## PdAgCuBi (space group P3m1)
PET-OMAD-S (machine-learned potential) results
remark: without LO-TO splitting
highest optical phonon frequency at Γ: 191 cm^-1

## Mo2W (space group P-3m1)
EAM (force field) results
remark: without LO-TO splitting
highest optical phonon frequency at Γ: 254 cm^-1

## Ag2AsBiK4 (space group Amm2), (001)-plane biaxial strain: +1.5%
DFT-PBEsol results
remark: without LO-TO splitting
highest optical phonon frequency at Γ: 213 cm^-1

## HfZrO4 (space group R-3m), at 3 GPa
DFT-r2SCAN results
remark: without LO-TO splitting
highest optical phonon frequency at Γ: 609 cm^-1